Computed values

When LaMgCrSnO6 (Pc) is calculated with r2SCAN+U, the formation energy is -2.69 eV/atom.
We ran r2SCAN+U+rVV10 on tetragonal CsMnIn2Cl5 (I4/mcm) and found that its formation energy is -1.47 eV/atom.
We ran DFT-r2SCAN on orthorhombic Y6Ni2Rh (Immm) and found that its formation energy is -0.36 eV/atom.
We ran DFT-r2SCAN on orthorhombic TiPd4Pt3 (Immm) and found that its formation energy is -0.48 eV/atom.
We ran r2SCAN+rVV10 on Tl4Tb3ErS8 (R-3m) and found that its formation energy is -1.74 eV/atom.
When cubic K8SnP4 (Fd-3m) is calculated with r2SCAN+rVV10, the formation energy is -0.48 eV/atom.
When monoclinic Tl2LaBiSe4 (P2/m) is calculated with r2SCAN+rVV10, the formation energy is -1.07 eV/atom.
We ran r2SCAN+U+rVV10 on orthorhombic Cs2PbFeBr6 (Immm) and found that its formation energy is -1.41 eV/atom.
We ran r2SCAN+rVV10 on orthorhombic CsRbAuAs (Ama2) and found that its formation energy is -0.60 eV/atom.
When tetragonal Mg2AuBi (P4/mmm) is calculated with DFT-r2SCAN, the formation energy is -0.34 eV/atom.
When cubic CuAmF6 (Fm-3m) is calculated with DFT-r2SCAN, the formation energy is -2.86 eV/atom.
When triclinic Li4Ni3Co3O12 (P-1) is calculated with r2SCAN+U, the formation energy is -1.38 eV/atom.
We ran DFT-r2SCAN on tetragonal Ti3Pd12Ag (P4/mmm) and found that its formation energy is -0.53 eV/atom.
We ran DFT-r2SCAN on tetragonal Sr2YPt4Ga3 (P-4m2) and found that its formation energy is -0.97 eV/atom.
We ran r2SCAN+rVV10 on SrCaCuO2Br2 (I4mm) and found that its formation energy is -2.21 eV/atom.
When orthorhombic BaSr2H6 (Immm) is calculated with DFT-r2SCAN, the formation energy is -0.61 eV/atom.